formula, case, functional, remark, result
gaseous BaF⁻, "singlet, anion of: barium monofluoride", ωB97X-D3(BJ), -, zero-point energy correction 0.025 eV; harmonic frequency 407 cm⁻¹
Al(Me-amd)(C₂H₅)₂ adsorbed on Al/Ir-terminated IrAl(110), "Me-amd: N,N'-dimethylacetamidinate", rev-vdW-DF2, this method missed its lab check on binding energies, "harmonic ΔG_ads at 200 °C, 10 Pa -0.34 eV; harmonic ΔG_ads at 300 °C, 10 Pa 0.03 eV; harmonic ΔG_ads at 400 °C, 10 Pa 0.39 eV"
an extra Cu atom in amorphous SiOₓ with x = 1.75, mean over cells' lowest sites, r²SCAN, not checked against measurements; the glass is a bond-switching model; charge or spin leaves the guest in some cells; inside a band, E(2+/1+) - E_VBM -0.71 eV
"near-interfacial V_O in an amorphous ZrO₂/Al₂O₃ bilayer, both layers amorphous", "5.2 Å into the amorphous Al2O3 from interface 1, total charge +1, reaction: H in the O vacancy → the vacancy + H on a nearby anion", r2SCAN + transition-state theory with a kT/h prefactor, one path at one site in one model; not checked against measurements, "base-10 logarithm of the zero-point-corrected forward rate in s⁻¹ at 125 °C -5.2; base-10 logarithm of the zero-point-corrected forward rate in s⁻¹ at 400 °C 2.4; log10 of the backward rate constant in s⁻¹, including ZPE correction, at 125 °C 3.9; log10 of the backward rate constant in s⁻¹, including ZPE correction, at 400 °C 7.8"